Q: What does MS-B86bl give for ZrWSe3Te (space group #156) (at 4 GPa)?
A: The density of electronic states g(E) within roughly 0.2 eV on either side of the Fermi level is 0.471 states/eV per atom.

Task: estimate the DFT (PBEsol) result for InNiSn (space group #216).
Answer: density of electronic states g(E) within roughly 0.2 eV on either side of the Fermi level 0.368 states/eV per atom, average Fermi velocity 9.306 10⁵ m/s, G_H 43.72 GPa, VRH Young's modulus 113.6 GPa, elastic constant C11 159.4 GPa and elastic constant C12 61.46 GPa

Task: estimate the DFT (PBEsol) result for Ga4AlN4As (space group #119) (at 5 GPa).
Answer: density of electronic states g(E) within roughly 0.2 eV on either side of the Fermi level 0.090 states/eV per atom

Task: estimate the BEEF-vdW result for Ba2MoZnN (space group #123).
Answer: density of electronic states g(E) within roughly 0.2 eV on either side of the Fermi level 0.838 states/eV per atom, spin polarization near the Fermi level -27.07 % and largest on-site spin moment 1.614 μ_B

Task: estimate the hybrid DFT (HSE06) result for CoPd3 (space group #123) (+2% biaxial strain in the (001) plane, other dimensions held).
Answer: density of electronic states g(E) within roughly 0.2 eV on either side of the Fermi level 0.327 states/eV per atom, spin polarization near the Fermi level -34.90 %, largest on-site spin moment 2.542 μ_B and avg. in-plane stress (+ = tension) 5.829 GPa
In experiments on unstrained CoPd3 (phase not stated), the ordered moment is 1.92 μB (for Co, neutron diffraction).

Q: What does r2SCAN-L give for TaMoN (space group #129)?
A: The density of electronic states g(E) within roughly 0.2 eV on either side of the Fermi level is 0.273 states/eV per atom.

Q: What does TASK give for HgP2 (space group #194) (at 8 GPa)?
A: The density of electronic states g(E) within roughly 0.2 eV on either side of the Fermi level is 0.130 states/eV per atom.

Q: What does optPBE-vdW give for Ag4Al (space group Immm)?
A: The density of electronic states g(E) within roughly 0.2 eV on either side of the Fermi level is 0.264 states/eV per atom.

Task: estimate the optB86b-vdW result for TaCoRh (space group #12) (-1.5% biaxial strain in the (001) plane).
Answer: density of electronic states g(E) within roughly 0.2 eV on either side of the Fermi level 0.755 states/eV per atom, ΔE vs. the undeformed cell 8.741 meV per atom and avg. in-plane stress (+ = tension) -6.864 GPa

Q: What does DFT (PBEsol) give for ScZnGaIn (space group #47)?
A: The density of electronic states g(E) within roughly 0.2 eV on either side of the Fermi level is 0.313 states/eV per atom, the average Fermi velocity is 7.767 10⁵ m/s, the G_H is 53.60 GPa, the VRH Young's modulus is 132.0 GPa, the intraband plasma frequency ω_p (isotropic average) is 5.515 eV and the orientation-averaged ρλ product is 14.04 10⁻¹⁶ Ω m².

Task: estimate the MS-PBEl result for BaRh2GaAs (space group #107) (+1% biaxial strain in the (100) plane).
Answer: density of electronic states g(E) within roughly 0.2 eV on either side of the Fermi level 0.258 states/eV per atom

Q: What does PBEsol+D3(BJ) give for Mg3SnS4 (space group P4/mmm) (+1.8% shear strain between [100] and [001])?
A: The density of electronic states g(E) within roughly 0.2 eV on either side of the Fermi level is 0.023 states/eV per atom.

Task: estimate the AM05 result for V2CuSi (space group #123).
Answer: density of electronic states g(E) within roughly 0.2 eV on either side of the Fermi level 0.558 states/eV per atom

Q: What does DFT (PBEsol) give for Ba2MgIn3 (space group #8)?
A: The density of electronic states g(E) within roughly 0.2 eV on either side of the Fermi level is 0.576 states/eV per atom, the G_H is 20.42 GPa, the VRH Young's modulus is 50.74 GPa, the ν_VRH is 0.243, the longitudinal sound velocity v_l (polycrystalline) is 3.265 km/s and the aggregate shear-wave velocity V_S is 1.903 km/s.

Task: estimate the DFT (PBEsol) result for Ca3Zn2Ga (space group P4/mmm) (-1% biaxial strain in the (100) plane).
Answer: density of electronic states g(E) within roughly 0.2 eV on either side of the Fermi level 0.521 states/eV per atom, ΔE vs. the undeformed cell 1.056 meV per atom and avg. in-plane stress (+ = tension) -0.669 GPa

Q: What does LAK give for VW (space group #67)?
A: The density of electronic states g(E) within roughly 0.2 eV on either side of the Fermi level is 0.780 states/eV per atom and the average Fermi velocity is 4.658 10⁵ m/s.

Task: estimate the rSCAN result for Ti3ZrC2As2 (space group P3m1).
Answer: density of electronic states g(E) within roughly 0.2 eV on either side of the Fermi level 0.639 states/eV per atom

Q: What does BLYP give for ordered Sn0.5Ge0.4Si0.1 (space group #44)?
A: The density of electronic states g(E) within roughly 0.2 eV on either side of the Fermi level is 0.139 states/eV per atom.

Task: estimate the LDA (VWN) result for Mg2Pd3Sb (space group P-3m1).
Answer: density of electronic states g(E) within roughly 0.2 eV on either side of the Fermi level 0.373 states/eV per atom

Q: What does DFT (r2SCAN) give for Mg2ZrCu4Ge (space group #123)?
A: The density of electronic states g(E) within roughly 0.2 eV on either side of the Fermi level is 0.361 states/eV per atom.

Task: estimate the hybrid DFT (HSE06) result for TiRu2RhAl2 (space group #65) (+2.4% uniaxial strain along [010]).
Answer: density of electronic states g(E) within roughly 0.2 eV on either side of the Fermi level 0.240 states/eV per atom, ΔE vs. the undeformed cell 7.241 meV per atom and uniaxial stress σ (positive in tension) 7.208 GPa

Q: What does DFT (PBEsol) give for HfIn5 (space group #65)?
A: The density of electronic states g(E) within roughly 0.2 eV on either side of the Fermi level is 0.540 states/eV per atom.

Task: estimate the HSEsol result for Ta2C (space group #166).
Answer: density of electronic states g(E) within roughly 0.2 eV on either side of the Fermi level 0.470 states/eV per atom and average Fermi velocity 4.345 10⁵ m/s

Q: What does DFT (LDA) give for MoPd5 (space group #189)?
A: The density of electronic states g(E) within roughly 0.2 eV on either side of the Fermi level is 0.965 states/eV per atom.

Task: estimate the DFT (PBEsol) result for Lu4PAsBiSb (space group #10) (on the lattice of Sc4PAsBiSb).
Answer: density of electronic states g(E) within roughly 0.2 eV on either side of the Fermi level 0.208 states/eV per atom

Q: What does DFT (LDA) give for TiCuAl4 (space group #38)?
A: The density of electronic states g(E) within roughly 0.2 eV on either side of the Fermi level is 0.332 states/eV per atom.

Task: estimate the DFT (LDA) result for SrZn2AlSi (space group #107).
Answer: density of electronic states g(E) within roughly 0.2 eV on either side of the Fermi level 0.237 states/eV per atom

Q: What does DFT (r2SCAN) give for Sc2SnN (space group #71)?
A: The density of electronic states g(E) within roughly 0.2 eV on either side of the Fermi level is 1.033 states/eV per atom and the average Fermi velocity is 2.733 10⁵ m/s.

Task: estimate the hybrid DFT (HSE06) result for WTi2SiC4 (space group P3m1).
Answer: density of electronic states g(E) within roughly 0.2 eV on either side of the Fermi level 0.231 states/eV per atom

Task: estimate the DFT (PBEsol) result for TaPd2 (space group #71) (-1.5% uniaxial strain along [001]).
Answer: density of electronic states g(E) within roughly 0.2 eV on either side of the Fermi level 0.587 states/eV per atom, average Fermi velocity 5.336 10⁵ m/s, ΔE vs. the undeformed cell 2.937 meV per atom and uniaxial stress σ (positive in tension) -4.248 GPa

Task: estimate the hybrid DFT (HSE06) result for Zr2Ga (space group #139).
Answer: density of electronic states g(E) within roughly 0.2 eV on either side of the Fermi level 0.540 states/eV per atom and average Fermi velocity 5.041 10⁵ m/s

Task: estimate the hybrid DFT (HSE06) result for BaPt4Cd (space group #216) (on the lattice of BaPt4In).
Answer: density of electronic states g(E) within roughly 0.2 eV on either side of the Fermi level 0.473 states/eV per atom